Nb2VPd9 in P4/mmm, Ti substituting for Nb, 1 in 4 by r2SCAN → lattice constant a 3.921 Å, lattice constant c 11.79 Å, mean distance from the doped site to its 12 nearest neighbours 2.763 Å, change in volume per atom -0.619 %
Pt6Ga8Ge in R-3 by r2SCAN → lattice constant a 7.365 Å, lattice constant c 15.82 Å, density 12.07 g/cm³, mean distance to the nearest neighbour 2.529 Å, shortest distance between two atoms 2.510 Å
Sc3Fe2Co7 in R-3m, Cu substituting for Fe, 1 in 6 by PBEsol → lattice constant a 4.783 Å, lattice constant c 23.30 Å, mean distance from the doped site to its 6 nearest neighbours 2.399 Å, change in volume per atom 0.146 %
SrZnSb2 in I4/mmm by r2SCAN → lattice constant a 4.395 Å, lattice constant c 23.20 Å, density 5.877 g/cm³, mean distance to the nearest neighbour 3.014 Å, shortest distance between two atoms 2.755 Å
RbCo3O6 in No. 12 by PBEsol → lattice constant a 4.838 Å, lattice constant b 8.378 Å, lattice constant c 6.760 Å, density 4.468 g/cm³, mean distance to the nearest neighbour 1.964 Å, β of the conventional cell 103.7 °
Mo2Se3Te in P-6m2, Br substituting for Te, 1 in 6 by r2SCAN+D3(BJ) → lattice constant a 3.344 Å, lattice constant c 26.51 Å, mean distance from the doped site to its 3 nearest neighbours 2.603 Å, change in volume per atom -0.964 %
Sc4InSe6 in No. 11 by r2SCAN → lattice constant a 3.901 Å, lattice constant b 20.41 Å, lattice constant c 6.775 Å
ZrPdNiSn in F-43m, Nb substituting for Zr, 1 in 8 by r2SCAN → lattice constant a 6.438 Å, mean distance from the doped site to its 8 nearest neighbours 2.667 Å, change in volume per atom -0.373 %
MgZn5S4Se2 in No. 8, copper atom occupying a zinc lattice site (CuZn) (site 4 of 5), 1 in every 10 substituted by r2SCAN → lattice constant a 20.36 Å, lattice constant b 3.854 Å, lattice constant c 6.404 Å, mean distance from the doped site to its 4 nearest neighbours 2.355 Å, change in volume per atom -0.911 %
AgHg2TlS4 in I-42m, Cd substituting for Hg, 1 in 8 by r2SCAN → lattice constant a 5.937 Å, lattice constant c 11.73 Å, mean distance from the doped site to its 4 nearest neighbours 2.550 Å, change in volume per atom -0.116 %
Zr6TiBi2 in No. 157 by r2SCAN → lattice constant a 7.838 Å, lattice constant c 3.930 Å
ordered TaW1.5Mo1.5 in No. 25 by r2SCAN → lattice constant a 3.190 Å, lattice constant b 4.507 Å, lattice constant c 9.036 Å
ZrNbMn2 in Fm-3m by r2SCAN → lattice constant a 6.229 Å
FrRbMnF5 in No. 47 by HSE06 → lattice constant a 4.238 Å, lattice constant b 6.084 Å, lattice constant c 6.682 Å
Nb3Bi in Pm-3n, Al substituting for Bi, 1 in 8 by r2SCAN → lattice constant a 5.335 Å, mean distance from the doped site to its 12 nearest neighbours 2.906 Å, change in volume per atom -0.910 %
LiScPdGe in No. 216, lutetium atom occupying a scandium lattice site (LuSc), 12.5% Lu substitution by HSE06 → lattice constant a 6.276 Å, mean distance from the doped site to its 8 nearest neighbours 2.769 Å, change in volume per atom 0.999 %